Simulation summary

[r2SCAN] N on O's site near the interface of amorphous HfO2 on amorphous InGa3Zn2O8, 1.5 Å into the amorphous InGa3Zn2O8 from interface 1, at a site bonded to 2 Ga + 1 Hf (remark: one site in one model; shallow levels aren't counted; includes a wider rearrangement of the stack; a more oxidized form may be more stable; its depth differs with its charge): thermodynamically stable charge state with E_F at the valence band maximum of amorphous InGa3Zn2O8 = 5 e, equilibrium defect charge in the n-type limit, E_F = E_C of amorphous InGa3Zn2O8 = 1 e